| Formula | System | Functional | Remark | Result |
|---|---|---|---|---|
| AsGa | S–Sn defect pair (S_As–Sn_Ga), charge state 0 | r2SCAN meta-GGA | such values missed their lab check; one k-point can split like atoms by about 0.3 eV | As 3d binding-energy shift from the defect-free crystal in the initial-state approximation (average of 3 atoms 3.8 Å from the defect center) -0.16 eV; As 3d binding-energy shift from the defect-free crystal in the initial-state approximation (average of 2 atoms 4.0 Å from the defect center) 0.10 eV; As 3d binding-energy shift from the defect-free crystal in the initial-state approximation (average of 3 atoms 4.4 Å from the defect center) -0.03 eV |
| AlAs | Be–O defect pair (Be_Al–O_As), charge state 0 | r2SCAN meta-GGA | such values missed their lab check; one k-point can split like atoms by about 0.3 eV | As 3d binding-energy shift from the defect-free crystal in the initial-state approximation (average of 3 atoms 3.0 Å from the defect center) -0.16 eV; As 3d binding-energy shift from the defect-free crystal in the initial-state approximation (average of 4 atoms 4.0 Å from the defect center) 0.10 eV; As 3d binding-energy shift from the defect-free crystal in the initial-state approximation (average of 3 atoms 5.1 Å from the defect center) 0.02 eV |